According to rev-vdW-DF2 + harmonic transition-state theory, F out-diffusion at the Mo(100) surface (F coverage 1.3 nm⁻², lowest-energy subsurface site (depth ≤ 2.15 Å) → lowest-energy adsorption site) (remark: not checked against measurements) has a log₁₀ rate constant (s⁻¹) at 200 °C of 8.8, a log₁₀ rate constant (s⁻¹) at 300 °C of 9.4 and a log₁₀ rate constant (s⁻¹) at 400 °C of 9.8.
According to BEEF-vdW + harmonic transition-state theory on rescaled rev-vdW-DF2 geometries and vibrations, phosphorus in-diffusion at the stepped Ir(211) surface (1.4 phosphorus atoms nm⁻², surface to subsurface (depth ≤ 2.15 Å), most stable site in each region) (remark: not checked against measurements; the saddle leads to a state with a displaced host atom) has a log₁₀ rate constant (s⁻¹) at 200 °C of -15.8, a log₁₀ rate constant (s⁻¹) at 300 °C of -10.9 and a log₁₀ rate constant (s⁻¹) at 400 °C of -7.4.
According to transition-state theory on r²SCAN+rVV10, the reaction Ta-N + H2 → Ta-H + H-N of one molecule with one Ta-N bond in Ta₃N₅ in non-crystalline form (one reaction site selected for a low transition state, bond length 2.2 Å, 6 N on the attacked Ta, 4 Ta on the leaving N, angles to that bond at N of 96°, 98° and 160°) (remark: not checked against measurements; a learned potential made the glass; may be several orders of magnitude too high; the search is unsure in glasses with a metal; the attacked bond doesn't fully break; no tunnelling or back reaction) has a log₁₀ k (k in s⁻¹, from the reactant complex, 25 °C) of 7.0 and a log10 of the reaction rate per bond in s⁻¹ at 25 °C, in equilibrium with the gas at 1 bar of -8.6.
According to r²SCAN+rVV10 + harmonic transition-state theory on rescaled rev-vdW-DF2 geometries and vibrations, penetration of atomic nitrogen into the aluminum-terminated (100) surface of NiAl (1.5 nitrogen atoms nm⁻², surface to subsurface (depth ≤ 2.15 Å), most stable site in each region) (remark: not checked against measurements) has a log₁₀ rate constant (s⁻¹) at 200 °C of -15.2, a log₁₀ rate constant (s⁻¹) at 300 °C of -10.3 and a log₁₀ rate constant (s⁻¹) at 400 °C of -6.9.
At the r²SCAN+rVV10 + harmonic transition-state theory on rescaled rev-vdW-DF2 geometries and vibrations level, bulkward diffusion of O at tetragonal-phase MoSi₂(110) (Mo/Si termination) (most weakly bound atom of a 5.6 atoms/nm² O adlayer (3 per cell), the rest remaining adsorbed, from its most stable subsurface site within 2.15 Å of the surface to its most stable site at a depth of 2.15–4.3 Å) (remark: not checked against measurements; metastable, as a structure with another adatom moved lies lower) shows a log₁₀ rate constant (s⁻¹) at 200 °C of -19.3, a log₁₀ rate constant (s⁻¹) at 300 °C of -13.7 and a log₁₀ rate constant (s⁻¹) at 400 °C of -9.7.
According to BEEF-vdW + harmonic transition-state theory on rescaled rev-vdW-DF2 geometries and vibrations, inward diffusion of F at the Ni-terminated δ-Ni2Si(100) surface (axes b < a < c, the most weakly bound atom of an adsorbed layer of 5.7 F atoms/nm² (3 per cell), with the others left on the surface, from its most stable site on the surface to that up to 2.15 Å deep) (remark: not checked against measurements; the saddle leads to a state with another adatom moved) has a log₁₀ rate constant (s⁻¹) at 200 °C of -21.0, a log₁₀ rate constant (s⁻¹) at 300 °C of -15.1 and a log₁₀ rate constant (s⁻¹) at 400 °C of -11.1.
At the transition-state theory on r²SCAN+rVV10 level, the reaction Al-O + NH3 → Al-NH2 + H-O of one molecule with one Al-O bond in LaAlO₃ in non-crystalline form (scission of one typical 1.79 Å bond, first shell of attacked Al: 4 O, of departing O: 2 Al + 1 La, O-centered angles involving this bond 93° and 126°) (remark: not checked against measurements; a learned potential made the glass; other bonds change too; may be several orders of magnitude too high; the search is unsure in glasses with a metal; includes the molecule's move from another atom, where it may react more easily; the attacked bond doesn't fully break; no tunnelling or back reaction) shows a log₁₀ k (k in s⁻¹, from the reactant complex, 25 °C) of -5.5.
According to rev-vdW-DF2 + harmonic transition-state theory, inward diffusion of F at the Sc-terminated ScSi(010) surface (axes c < a < b, the most weakly bound atom of an adsorbed layer of 5.2 F atoms/nm² (3 per cell), with the others left on the surface, from its most stable site on the surface to that up to 2.15 Å deep) (remark: not checked against measurements; a lower route may have been missed; the saddle leads to a state with another adatom moved) has a log₁₀ rate constant (s⁻¹) at 200 °C of -19.4, a log₁₀ rate constant (s⁻¹) at 300 °C of -13.9 and a log₁₀ rate constant (s⁻¹) at 400 °C of -10.1.
At the RPBE + harmonic transition-state theory on rescaled rev-vdW-DF2 geometries and vibrations level, the inward C diffusion step at the RuAl(110) surface terminated by Al and Ru (C areal density 1.3 nm⁻², from the energetically preferred site in the top 2.15 Å to that 2.15–4.3 Å below the surface) (remark: not checked against measurements) shows a log₁₀ rate constant (s⁻¹) at 200 °C of -3.3, a log₁₀ rate constant (s⁻¹) at 300 °C of -0.4 and a log₁₀ rate constant (s⁻¹) at 400 °C of 1.6.
According to BEEF-vdW + harmonic transition-state theory on rescaled rev-vdW-DF2 geometries and vibrations, outward C diffusion at the mixed Si/Ti-terminated (131) surface of C54-TiSi₂ (axes a < b < c, 1.4 C atoms/nm², from its most stable site 2.15 to 4.3 Å deep to that up to 2.15 Å deep) (remark: not checked against measurements) has a log₁₀ rate constant (s⁻¹) at 200 °C of 6.8, a log₁₀ rate constant (s⁻¹) at 300 °C of 7.9 and a log₁₀ rate constant (s⁻¹) at 400 °C of 8.7.
At the rev-vdW-DF2 + harmonic transition-state theory level, the inward O diffusion step at the Ti₅Si₃(0001) surface terminated by Si and Ti (most weakly bound atom of a 4.2 atoms/nm² O adlayer (2 per cell), the rest remaining adsorbed, from its most stable subsurface site within 2.15 Å of the surface to its most stable site at a depth of 2.15–4.3 Å) (remark: not checked against measurements) shows a log₁₀ rate constant (s⁻¹) at 200 °C of -9.8, a log₁₀ rate constant (s⁻¹) at 300 °C of -5.8 and a log₁₀ rate constant (s⁻¹) at 400 °C of -3.0.
At the r²SCAN+rVV10 + harmonic transition-state theory on rescaled rev-vdW-DF2 geometries and vibrations level, outward diffusive transport of O at the mixed Ni–Si termination of NiSi(010) (axis convention b < a < c, 5.2 O atoms per nm² (3 per cell), most weakly bound atom from the most stable site within the top 2.15 Å below the surface to the most stable surface site, other atoms of the layer left on the surface) (remark: not checked against measurements; a whole plane shifted sideways, so it may depend on the slab's size; metastable, as a structure with a displaced host atom lies lower; a lower route may have been missed) shows a log₁₀ rate constant (s⁻¹) at 200 °C of 9.2, a log₁₀ rate constant (s⁻¹) at 300 °C of 9.9 and a log₁₀ rate constant (s⁻¹) at 400 °C of 10.4.
According to BEEF-vdW + harmonic transition-state theory on rescaled rev-vdW-DF2 geometries and vibrations, inward diffusion of B at the Si-terminated ZrSi2(021) surface (axes c < a < b, 1.6 B atoms/nm², from its most stable site up to 2.58 Å deep to that 2.58 to 5.16 Å deep) (remark: not checked against measurements; metastable, as a structure with a displaced host atom lies lower; the saddle leads to a state with a displaced host atom) has a log₁₀ rate constant (s⁻¹) at 200 °C of -1.3, a log₁₀ rate constant (s⁻¹) at 300 °C of 1.2 and a log₁₀ rate constant (s⁻¹) at 400 °C of 2.9.
At the rev-vdW-DF2 + harmonic transition-state theory level, nitrogen in-diffusion at the stepped Rh(211) surface (1.4 nitrogen atoms nm⁻², surface to subsurface (depth ≤ 2.15 Å), most stable site in each region) (remark: this method missed its lab check) shows a log₁₀ rate constant (s⁻¹) at 200 °C of -3.6, a log₁₀ rate constant (s⁻¹) at 300 °C of -0.7 and a log₁₀ rate constant (s⁻¹) at 400 °C of 1.3.
According to r²SCAN+rVV10 + harmonic transition-state theory on rescaled rev-vdW-DF2 geometries and vibrations, inward diffusion of H at the Ru(10-11) surface (the most weakly bound atom of an adsorbed layer of 10.6 H atoms/nm² (7 per cell), with the others left on the surface, from its most stable site up to 2.15 Å deep to that 2.15 to 4.3 Å deep, no tunneling) (remark: not checked against measurements) has a log₁₀ rate constant (s⁻¹) at 200 °C of 4.8, a log₁₀ rate constant (s⁻¹) at 300 °C of 6.2 and a log₁₀ rate constant (s⁻¹) at 400 °C of 7.3.
At the RPBE + harmonic transition-state theory on rescaled rev-vdW-DF2 geometries and vibrations level, Cl diffusion into the Si-terminated (112) surface of tetragonal WSi₂ (1.2 Cl/nm², surface → subsurface (2.15–4.3 Å), most stable sites) (remark: not checked against measurements; rough, as the saddle is mainly a motion of other atoms; the saddle leads to a state with a displaced host atom) shows a log₁₀ rate constant (s⁻¹) at 200 °C of -95.4, a log₁₀ rate constant (s⁻¹) at 300 °C of -76.7 and a log₁₀ rate constant (s⁻¹) at 400 °C of -63.5.